Task: estimate the r²SCAN result for CuDy3GeS7 (space group P63).
Answer: highest electromechanical coupling k² in the thickness-shear mode 28.1 %, maximum e<sub>31</sub>,f 1.90 C/m² and maximum piezoelectric energy-harvesting figure of merit (FOM) 17.9 GPa

Task: estimate the r2SCAN+U+rVV10 and HSE06 result for W<sub>2</sub>CoCl<sub>10</sub> (space group Cc, monoclinic).
Answer: highest electromechanical coupling k² in the thickness-shear mode 0.0 %, maximum e<sub>31</sub>,f 0.01 C/m² and maximum piezoelectric energy-harvesting figure of merit (FOM) 0 GPa

Q: What does PBEsol+U give for LaRhSbO6 (space group P312)?
A: The highest electromechanical coupling k² in the thickness-shear mode is 1.6 %, the maximum e<sub>31</sub>,f is 0.55 C/m² and the maximum piezoelectric energy-harvesting figure of merit (FOM) is 1.9 GPa.

Q: What does r²SCAN give for Al4SiC4 (space group P63mc)?
A: The highest electromechanical coupling k² in the thickness-shear mode is 0.0 %, the maximum e<sub>31</sub>,f is 0.13 C/m² and the maximum piezoelectric energy-harvesting figure of merit (FOM) is 0.1 GPa.

Task: estimate the r2SCAN and HSE06 result for MnZn<sub>4</sub>S<sub>5</sub> (space group P3m1, trigonal).
Answer: highest electromechanical coupling k² in the thickness-shear mode 0.8 %, maximum e<sub>31</sub>,f 0.20 C/m² and maximum piezoelectric energy-harvesting figure of merit (FOM) 0.57 GPa

Task: estimate the r²SCAN result for ordered AgAlSe<sub>0.5</sub>S<sub>1.5</sub> (space group C2, monoclinic).
Answer: highest electromechanical coupling k² in the thickness-shear mode 5.9 %, maximum e<sub>31</sub>,f 0.37 C/m² and maximum piezoelectric energy-harvesting figure of merit (FOM) 1.9 GPa

Task: estimate the r2SCAN+rVV10 and r2SCAN result for SnMgSb<sub>2</sub> (space group I-42d, tetragonal).
Answer: highest electromechanical coupling k² in the thickness-shear mode 0.1 %, maximum e<sub>31</sub>,f 0.04 C/m² and maximum piezoelectric energy-harvesting figure of merit (FOM) 0 GPa

Q: What does r²SCAN give for Ag<sub>2</sub>Sr<sub>2</sub>SeSF<sub>2</sub> (space group P4mm, tetragonal)?
A: The highest electromechanical coupling k² in the thickness-shear mode is 0.1 %, the maximum e<sub>31</sub>,f is 0.08 C/m² and the maximum piezoelectric energy-harvesting figure of merit (FOM) is 0.05 GPa.

Q: What does r²SCAN give for Bi<sub>2</sub>La<sub>4</sub>O<sub>9</sub> (space group P1, triclinic)?
A: The highest electromechanical coupling k² in the thickness-shear mode is 21.5 %, the maximum e<sub>31</sub>,f is 1.43 C/m² and the maximum piezoelectric energy-harvesting figure of merit (FOM) is 10.4 GPa.

Q: What does r2SCAN+rVV10 and r2SCAN give for AlCdCuTe<sub>3</sub> (space group Cm, monoclinic)?
A: The highest electromechanical coupling k² in the thickness-shear mode is 0.1 %, the maximum e<sub>31</sub>,f is 0.08 C/m² and the maximum piezoelectric energy-harvesting figure of merit (FOM) is 0.1 GPa.

Q: What does r²SCAN give for ordered Mg<sub>0.75</sub>Hg<sub>0.25</sub>O (space group Pmn2<sub>1</sub>, orthorhombic)?
A: The highest electromechanical coupling k² in the thickness-shear mode is 18.5 %, the maximum e<sub>31</sub>,f is 1.37 C/m² and the maximum piezoelectric energy-harvesting figure of merit (FOM) is 19.7 GPa.

Task: estimate the r2SCAN+rVV10 and r2SCAN result for Bi<sub>2</sub>Ba<sub>4</sub>O (space group I4mm, tetragonal).
Answer: highest electromechanical coupling k² in the thickness-shear mode 2.5 %, maximum e<sub>31</sub>,f 0.30 C/m² and maximum piezoelectric energy-harvesting figure of merit (FOM) 0.5 GPa

Q: What does r²SCAN give for CsTi<sub>3</sub>O<sub>19</sub>P<sub>5</sub> (space group Cm, monoclinic)?
A: The highest electromechanical coupling k² in the thickness-shear mode is 1.5 %, the maximum e<sub>31</sub>,f is 0.39 C/m² and the maximum piezoelectric energy-harvesting figure of merit (FOM) is 1.3 GPa.

Q: What does r2SCAN+rVV10 and r2SCAN give for Ge<sub>3</sub>Te<sub>2</sub>Se (space group P3m1, trigonal)?
A: The highest electromechanical coupling k² in the thickness-shear mode is 33.9 %, the maximum e<sub>31</sub>,f is 4.23 C/m² and the maximum piezoelectric energy-harvesting figure of merit (FOM) is 13.9 GPa.

Task: estimate the r2SCAN+rVV10 and r2SCAN result for 6H-cadmium iodide (space group P3m1, trigonal).
Answer: highest electromechanical coupling k² in the thickness-shear mode 0.1 %, maximum e<sub>31</sub>,f 0.02 C/m² and maximum piezoelectric energy-harvesting figure of merit (FOM) 0.01 GPa

Q: What does r2SCAN+rVV10 and r2SCAN give for Sn4SeS3 (space group Pm)?
A: The highest electromechanical coupling k² in the thickness-shear mode is 1.8 %, the maximum e<sub>31</sub>,f is 0.31 C/m² and the maximum piezoelectric energy-harvesting figure of merit (FOM) is 0.42 GPa.

Task: estimate the r2SCAN+U and HSE06 result for CrP<sub>2</sub>O<sub>7</sub> (space group P2<sub>1</sub>, monoclinic).
Answer: highest electromechanical coupling k² in the thickness-shear mode 1.9 %, maximum e<sub>31</sub>,f 0.42 C/m² and maximum piezoelectric energy-harvesting figure of merit (FOM) 2.4 GPa

Q: What does r²SCAN give for ordered BeSn<sub>0.5</sub>Ge<sub>0.5</sub>As<sub>2</sub> (space group I-4, tetragonal)?
A: The highest electromechanical coupling k² in the thickness-shear mode is 0.2 %, the maximum e<sub>31</sub>,f is 0.12 C/m² and the maximum piezoelectric energy-harvesting figure of merit (FOM) is 0.1 GPa.

Task: estimate the r²SCAN result for 15R-silicon carbide.
Answer: highest electromechanical coupling k² in the thickness-shear mode 0.0 %, maximum e<sub>31</sub>,f 0.03 C/m² and maximum piezoelectric energy-harvesting figure of merit (FOM) 0 GPa

Task: estimate the r²SCAN result for half-Heusler PdScSb.
Answer: highest electromechanical coupling k² in the thickness-shear mode 0.2 %, maximum e<sub>31</sub>,f 0.16 C/m² and maximum piezoelectric energy-harvesting figure of merit (FOM) 0.1 GPa

Q: What does r2SCAN+U and HSE06 give for Al<sub>4</sub>CoZnO<sub>8</sub> (space group F-43m, cubic)?
A: The highest electromechanical coupling k² in the thickness-shear mode is 0.0 %, the maximum e<sub>31</sub>,f is 0.02 C/m² and the maximum piezoelectric energy-harvesting figure of merit (FOM) is 0.01 GPa.

Q: What does r²SCAN give for CsNdP<sub>4</sub>O<sub>12</sub> (cesium neodymium tetraphosphate) (space group P2<sub>1</sub>, monoclinic)?
A: The highest electromechanical coupling k² in the thickness-shear mode is 0.5 %, the maximum e<sub>31</sub>,f is 0.15 C/m² and the maximum piezoelectric energy-harvesting figure of merit (FOM) is 0.4 GPa.

Q: What does r2SCAN+U and HSE06 give for MnBi<sub>3</sub>O<sub>7</sub> (space group Pm, monoclinic)?
A: The highest electromechanical coupling k² in the thickness-shear mode is 4.3 %, the maximum e<sub>31</sub>,f is 1.02 C/m² and the maximum piezoelectric energy-harvesting figure of merit (FOM) is 4.2 GPa.

Task: estimate the r²SCAN result for KNdP4O12 (space group P21).
Answer: highest electromechanical coupling k² in the thickness-shear mode 1.4 %, maximum e<sub>31</sub>,f 0.25 C/m² and maximum piezoelectric energy-harvesting figure of merit (FOM) 0.98 GPa